First-principles data

[r2SCANh] 6H-B phase of Ba3NiO9Sb2: calculated band gap = 2.3 eV
[B3LYP] B1 magnesium monoxide: calculated band gap = 6.9 eV; vs experiment: band gap 7.8 eV (magnesia)
[G0W0 from r2SCAN] zinc-blende gallium monophosphide [F-43m, No. 216], on the r2SCAN structure: calculated band gap = 2.5 eV; vs experiment: band gap 2.35 eV (sphalerite, 298 K)
[HLE17] trigonal Br9Rb3Sb2 [P-3m1, No. 164], on the r2SCAN+rVV10 structure: calculated band gap = 2.3 eV; vs experiment: optical gap 2.48 eV
[B3LYP] cubic SrF2 [Fm-3m], on the r2SCAN structure: calculated band gap = 9.3 eV
[HSEsol] cubic YGG [Ia-3d, No. 230]: calculated band gap = 5.4 eV; vs experiment: band gap 6.6 eV (garnet, 298 K)
[revPBE] monoclinic Br2Hg3Se2 [C2/m, No. 12] (remark: it relaxed far from the starting structure): calculated band gap = 1.8 eV; vs experiment: band gap 2.22 eV (direct)
[DFT-HSE06] orthorhombic Dy4GaS9Sb [Aea2, No. 41] (remark: 4f levels left out): calculated band gap = 3.1 eV; vs experiment: band gap 2.58 eV (orthorhombic)